Compound & Case & Functional & Remark & Result \\
\hline
gaseous Nb(O)Me & name: methyloxoniobium & PBE0-D3(BJ)//ωB97X-D3(BJ) & not checked against measurements & vertical ionization energy 7.42 eV; adiabatic ionization energy 7.33 eV; vertical electron affinity 0.85 eV \\
gaseous HfCl2(OiPr) & name: dichloro(isopropoxo)hafnium & PBE0-D3(BJ)//ωB97X-D3(BJ) & not checked against measurements & vertical ionization energy 7.29 eV; adiabatic ionization energy 6.95 eV; vertical electron affinity 0.79 eV; adiabatic electron affinity 0.82 eV; anion vertical detachment energy 0.93 eV \\
gaseous SbMe2(NCO) & name: (isocyanato)dimethylantimony & CCSD(T)//ωB97X-D3(BJ) & not checked against measurements & vertical ionization energy 9.04 eV; adiabatic ionization energy 8.61 eV; adiabatic electron affinity 0.54 eV; anion vertical detachment energy 2.08 eV \\
gaseous InEtCl2 & name: dichloro(ethyl)indium & CCSD(T)//ωB97X-D3(BJ) & not checked against measurements & vertical ionization energy 10.35 eV; adiabatic ionization energy 9.42 eV; vertical electron affinity 0.27 eV; adiabatic electron affinity 1.62 eV; anion vertical detachment energy 2.59 eV \\
gaseous Si(O)Me & name: methyloxosilicon & r2SCAN-D4//ωB97X-D3(BJ) & not checked against measurements & vertical ionization energy 9.01 eV; adiabatic ionization energy 8.27 eV; vertical electron affinity 1.38 eV; adiabatic electron affinity 1.67 eV; anion vertical detachment energy 1.80 eV \\
gaseous AlMe2(CH2tBu) & name: dimethyl(neopentyl)aluminium & ωB97M-V//ωB97X-D3(BJ) & - & vertical ionization energy 9.13 eV; adiabatic ionization energy 8.18 eV \\
gaseous SbH2(OMe) & name: dihydrido(methoxo)antimony & CCSD(T)//ωB97X-D3(BJ) & not checked against measurements & vertical ionization energy 9.83 eV; adiabatic ionization energy 9.03 eV; adiabatic electron affinity 0.03 eV; anion vertical detachment energy 0.47 eV \\
gaseous GeF4(NH3) & name: amminetetrafluorogermanium & r2SCAN-D4//ωB97X-D3(BJ) & not checked against measurements & vertical ionization energy 12.36 eV; adiabatic ionization energy (the cation is in loosely held pieces) 10.30 eV; adiabatic electron affinity (the anion is in loosely held pieces) 1.08 eV; anion vertical detachment energy (the anion is in loosely held pieces) 3.83 eV \\
gaseous PhCHO & name: benzaldehyde & B2GP-PLYP-D3(BJ)//ωB97X-D3(BJ) & - & vertical ionization energy 9.71 eV; adiabatic ionization energy 9.46 eV; adiabatic electron affinity 0.27 eV \\
gaseous NbI5 & name: niobium pentaiodide & PBE0-D3(BJ)//ωB97X-D3(BJ) & not checked against measurements; includes a large, rough spin-orbit shift & vertical ionization energy 8.36 eV \\
gaseous FeO & name: iron monoxide & CCSD(T)//ωB97X-D3(BJ) & - & vertical ionization energy 8.48 eV; adiabatic ionization energy 8.47 eV \\
gaseous SiEtF3 & name: ethyltrifluorosilane & CCSD(T)//ωB97X-D3(BJ) & not checked against measurements & vertical ionization energy 12.20 eV; adiabatic ionization energy 10.91 eV \\
gaseous SiCl3(OSiH3) & name: trichloro(siloxy)silane & CCSD(T)//ωB97X-D3(BJ) & not checked against measurements & vertical ionization energy 11.84 eV; adiabatic ionization energy 10.76 eV; adiabatic electron affinity 0.38 eV; anion vertical detachment energy 2.73 eV \\
gaseous CdI2 & name: cadmium diiodide & ωB97M-V//ωB97X-D3(BJ) & - & vertical ionization energy 9.58 eV \\
gaseous W(CO)5(PH3) & name: pentacarbonyl(phosphine)tungsten & r2SCAN-D4//ωB97X-D3(BJ) & not checked against measurements & vertical ionization energy 8.12 eV; adiabatic ionization energy 8.07 eV; vertical electron affinity 0.52 eV \\
gaseous toluene & - & B2GP-PLYP-D3(BJ)//ωB97X-D3(BJ) & - & vertical ionization energy 8.91 eV; adiabatic ionization energy 8.71 eV \\
gaseous RhO(OH) & name: hydroxooxorhodium & B2GP-PLYP-D3(BJ)//ωB97X-D3(BJ) & not checked against measurements; spin-contaminated & vertical ionization energy 9.98 eV; adiabatic ionization energy 9.62 eV; vertical electron affinity 1.95 eV; anion vertical detachment energy 3.22 eV \\
gaseous Ti(OEt)2 & name: diethoxotitanium & B2GP-PLYP-D3(BJ)//ωB97X-D3(BJ) & not checked against measurements & vertical ionization energy 6.41 eV; adiabatic ionization energy 6.21 eV \\
gaseous TiI & name: titanium monoiodide & PBE0-D3(BJ)//ωB97X-D3(BJ) & - & vertical ionization energy 6.98 eV \\
gaseous InH(OMe)2 & name: hydridodimethoxoindium & ωB97M-V//ωB97X-D3(BJ) & not checked against measurements & vertical ionization energy 9.63 eV; adiabatic ionization energy (the cation is rearranged) 8.24 eV; adiabatic electron affinity 1.00 eV; anion vertical detachment energy 2.00 eV \\
gaseous S(OH) & name: hydroxosulfur & ωB97M-V//ωB97X-D3(BJ) & not checked against measurements & vertical ionization energy 9.64 eV; adiabatic ionization energy 9.42 eV; vertical electron affinity 1.34 eV; adiabatic electron affinity 1.58 eV; anion vertical detachment energy 1.79 eV \\
gaseous Ir(SiH3)(CO)4 & name: tetracarbonyl(silyl)iridium & ωB97M-V//ωB97X-D3(BJ) & not checked against measurements & vertical ionization energy 9.02 eV; adiabatic ionization energy 7.79 eV; adiabatic electron affinity 0.86 eV; anion vertical detachment energy 1.99 eV \\
gaseous TaCl2Br2 & name: dibromodichlorotantalum & B2GP-PLYP-D3(BJ)//ωB97X-D3(BJ) & not checked against measurements & vertical ionization energy 7.19 eV; adiabatic ionization energy 6.86 eV; vertical electron affinity 1.59 eV; adiabatic electron affinity 1.87 eV; anion vertical detachment energy 2.21 eV \\
gaseous TaOCl & name: chlorooxotantalum & B2GP-PLYP-D3(BJ)//ωB97X-D3(BJ) & not checked against measurements; a ground state's spin is unsure; lacks the spin-orbit correction & vertical ionization energy 7.88 eV; adiabatic ionization energy 7.76 eV; vertical electron affinity 1.56 eV; adiabatic electron affinity 1.72 eV \\
gaseous VO & name: vanadium monoxide & r2SCAN-D4//ωB97X-D3(BJ) & not checked against measurements & vertical ionization energy 7.61 eV; vertical electron affinity 0.82 eV; adiabatic electron affinity 0.85 eV; anion vertical detachment energy 0.85 eV \\
gaseous HfBr(NMe2)2 & name: bromobis(dimethylamido)hafnium & B2GP-PLYP-D3(BJ)//ωB97X-D3(BJ) & not checked against measurements & vertical ionization energy 6.05 eV; adiabatic ionization energy 5.88 eV; vertical electron affinity 0.45 eV; adiabatic electron affinity 0.51 eV; anion vertical detachment energy 0.66 eV \\
gaseous BeH2 & name: beryllium dihydride & ωB97M-V//ωB97X-D3(BJ) & not checked against measurements & vertical ionization energy 11.93 eV; adiabatic ionization energy (the cation is in loosely held pieces) 10.49 eV \\
gaseous SiMe3(NiPr2) & name: (diisopropylamino)trimethylsilane & r2SCAN-D4//ωB97X-D3(BJ) & not checked against measurements & vertical ionization energy 7.31 eV; adiabatic ionization energy 6.95 eV \\
gaseous ZrF(NH2) & name: amidofluorozirconium & PBE0-D3(BJ)//ωB97X-D3(BJ) & not checked against measurements; a ground state's spin is unsure & vertical ionization energy 6.72 eV; adiabatic ionization energy 6.49 eV; vertical electron affinity 0.61 eV; adiabatic electron affinity 0.65 eV \\
gaseous InCl3(NHMe2) & name: trichloro(dimethylamine)indium & ωB97M-V//ωB97X-D3(BJ) & not checked against measurements & vertical ionization energy 11.01 eV; adiabatic ionization energy (the cation is in loosely held pieces) 9.21 eV; adiabatic electron affinity 1.38 eV; anion vertical detachment energy 2.64 eV \\
gaseous TaCl2(NMe2) & name: dichloro(dimethylamido)tantalum & B2GP-PLYP-D3(BJ)//ωB97X-D3(BJ) & not checked against measurements; a ground state's spin is unsure & vertical ionization energy 6.45 eV; adiabatic ionization energy 6.36 eV; vertical electron affinity 0.49 eV; adiabatic electron affinity 0.87 eV; anion vertical detachment energy 1.07 eV \\
gaseous HfOF & name: fluorooxohafnium & PBE0-D3(BJ)//ωB97X-D3(BJ) & not checked against measurements & vertical ionization energy 7.99 eV; adiabatic ionization energy 7.85 eV; vertical electron affinity 1.72 eV; adiabatic electron affinity 1.72 eV; anion vertical detachment energy 1.82 eV \\